DFT results

According to LAK on r2SCAN geometries, an In atom (bonded to 5 O at 2.10 to 2.23 Å) in amorphous In-Zn mixed oxide with a molar In-to-Zn ratio of 2:1 (defect-free, melt-quenched sample 2) (remark: such values missed their lab check, which had only other elements; a learned potential made the glass) has a C_Q(¹¹⁵In) of 216 MHz. At the DFT (PBEsol) level, the N interstitial in Cu (#225) (remark: not checked against measurements) shows a formation energy relative to the most stable N site of 0.00 eV. According to PBE0-D3(BJ), gaseous ZrCl3(NHtBu) has an electric dipole moment of 3.71 D, a HOMO energy level of -7.69 eV, a calculated frontier orbital energy gap of 5.65 eV, a vibrational zero-point energy of 370.7 kJ/mol, a standard entropy S° at 298 K of 488 J/(mol K) and a strongest IR band position (harmonic) of 1243 cm-1. At the r2SCAN-D4//ωB97X-D3(BJ) level, the gas-phase dissociative ionization e⁻ + acnac → CH3C(O)CHC(CH3)N + CH3⁺ + 2 e⁻ (parent molecule: the neutral radical of the 4-methylamino-3-penten-2-onato ligand) (remark: not checked against measurements) shows a 0 K thermochemical threshold energy of 12.93 eV. According to DFT (PBEsol), Ba-doped polar orthorhombic ZrO2 (Pca2₁) with Ba on 3.12% of cation sites and charge-compensating vacancies on 1.56% of O sites (ε = 0% (biaxial), (001) film, Zr31BaO63 SQS supercell, uniform P reversal, spacer and polar layers trading places) (remark: not checked against measurements) has an activation barrier for ferroelectric switching of 51.7 meV per formula unit, an energy of the polarization-reversed state with respect to the starting state, for a fixed dopant arrangement of 26.9 meV per formula unit and a P_s along c (ΔP/2) of 49.2 μC/cm². At the r2SCAN molecular dynamics level, one impact of a neutral 25 eV Ar atom on Si(100)-(2×1), with one H on each dimer atom (incident along the normal, on a line that passes 0.35 Å from H 1.4 Å above the top and 0.28 Å from Si at the top, slab at 0 K, depths below the host's highest atom, negative above it) (remark: one trajectory, not a mean) shows a PE gain (t = 394.8 fs) of 13.12 eV. According to PBE0-D3(BJ)//ωB97X-D3(BJ), the reaction CF3CN(g) + e⁻ → CF3⁺(g) + CN⁻(g) + e⁻ (parent molecule: trifluoroacetonitrile) (remark: not checked against measurements) has a 0 K thermochemical threshold energy of 10.05 eV. At the LAK on r2SCAN geometries level, an O atom (bonded to 1 In, 1 Ga and 2 Zn; 2.01 Å from the defect) at interstitial H (charge +1; as a hydroxyl; nearest metals Zn at 2.4 Å, Zn at 2.5 Å, In at 2.6 Å, Ga at 2.6 Å and In at 2.7 Å) in non-crystalline In–Ga–Zn oxide with [In]:[Ga]:[Zn] = 1:3:2 (remark: such values missed their lab check; a learned potential made the glass) shows a NQCC C_Q for ¹⁷O of 2.51 MHz.